r2SCAN molecular dynamics predicts that one impact of a neutral 25 eV Ar atom on pristine Si(100) in the p(2×2) asymmetric-dimer structure (angle of incidence 30° (normal = 0°), 0.69 Å from Si at the top and 1.27 Å from Si 1.4 Å below the top, 0 K, depth below the topmost host atom, negative for positions above it) (remark: one trajectory, not a mean) has an instantaneous penetration depth of the projectile at 51.6 fs of 0.24 angstrom, an instantaneous penetration depth of the projectile at 80.2 fs of 0.78 angstrom, an instantaneous penetration depth of the projectile at 143.5 fs of 0.32 angstrom, an instantaneous penetration depth of the projectile at 212.5 fs of -1.24 angstrom and an instantaneous penetration depth of the projectile at 260.5 fs of -2.34 angstrom.